Computed values

| Formula | Symmetry | Method | Result |
|---|---|---|---|
| PaCuGe | P-6m2 | r2SCAN meta-GGA | mean atomic volume 19 Å³ per atom |
| Rb3Mg2SnCl9 | P-3m1 | r2SCAN+rVV10 | E_form -2.1 eV atom⁻¹ |
| Bi2CdRhO6 | R3 | r2SCAN meta-GGA | density of electronic states at ε_F 0.17 per eV per atom |
| Zr2CoPTe | P63/mmc | r2SCAN meta-GGA | mean atomic volume 19 Å³ per atom |